Calculated properties

bare InAs(110), surface As atom (bonded to 3 In, and to In of the adsorbate; 0.3 Å below the adsorbate-free surface's top heavy atom) beside the adsorbed product of the step InMe3 → InMe2* + Me*, coverage 0.64 per nm²
functional: r²SCAN ΔSCF on r²SCAN+rVV10 geometries
remark: its lab check passed, but had no case like this; its calibration, in a metal, may not carry over; the product may have lower forms
BE(As 3d5/2) relative to E_vac of the surface prior to adsorption (single-line experimental calibration): 45.48 eV

fluorinated m-HfO2(001) with 7.6 bridging F/nm², As atom (bonded to 3 H, and to Hf of the surface) of intact adsorbed AsH3, adsorbate coverage of 0.95 per nm²
functional: PBEsol ΔSCF on r²SCAN+rVV10 geometries
remark: its lab check passed, but had no case like this; one of several forms of this termination; the surface is metastable, as it has a lower form; its calibration, in a metal, may not carry over
BE(As 3d5/2) relative to E_vac of the surface prior to adsorption (single-line experimental calibration): 48.80 eV

pristine (-111) facet of m-ZrO2, As atom (bonded to 3 H, and to Zr of the surface) of intact adsorbed AsH3, adsorbate coverage of 0.75 per nm²
functional: r²SCAN ΔSCF on r²SCAN+rVV10 geometries
remark: its lab check passed, but had no case like this; its calibration, in a metal, may not carry over
BE(As 3d5/2) relative to E_vac of the surface prior to adsorption (single-line experimental calibration): 48.41 eV

clean GaAs(110), surface As atom (bonded to 3 Ga, and to Ti of the adsorbate; 0.2 Å below the adsorbate-free surface's top heavy atom) beside the adsorbed product of the step Ti(NMe2)4 → Ti(NMe2)3* + NMe2*, adsorbate coverage of 0.74 per nm²
functional: r²SCAN ΔSCF on r²SCAN+rVV10 geometries
remark: its lab check passed, but had no case like this; its calibration, in a metal, may not carry over; the product may have lower forms
BE(As 3d5/2) relative to E_vac of the surface prior to adsorption (single-line experimental calibration): 45.71 eV

clean Pt(111), As atom (bonded to 3 Pt of the surface) of reacted AsH3 (split into As (on Pt) and 3 × H (on Pt)), adsorbate coverage of 0.94 per nm²
functional: RPBE ΔSCF on r²SCAN+rVV10 geometries
remark: its lab check passed, but had no case like this; its calibration, in a metal, may not carry over; other products may be lower
As 3d5/2 binding energy (referenced to the Fermi level, calibrated to one measured line): 41.09 eV